SG4 gives ZnPbTe2 (space group P4/mmm) (remark: without LO-TO splitting) an ω<sub>max</sub>(Γ) of 126 cm^-1.